Within DFT (PBEsol), Ta substituting for Ir in IrN2 (space group P21/c) (1 in 12) is found to have a substitution energy of -1.83 eV.

A Sr$_{\mathrm{K}}$ center (6-fold site) in K$_4$PtP$_2$ (space group R$\bar{3}$m) (1 out of 16) was studied in r2SCAN meta-GGA, where its substitution energy equals -1.32 eV.

A Ga$_{\mathrm{Hg}}$ center (next to 4 Te) in ordered HgSe$_{0.2}$Te$_{0.8}$ (space group I$\bar{4}$) (1 out of 15) was studied in N12, where its substitution energy equals -0.02 eV.

A vanadium dopant on a Sn site (site 2 of 2) in HfNbSn$_2$S$_8$ (space group P3m1) (1 out of 6) was studied in TM (remark: doubtful: it includes the strain energy of another functional's geometry), where its substitution energy equals -0.54 eV.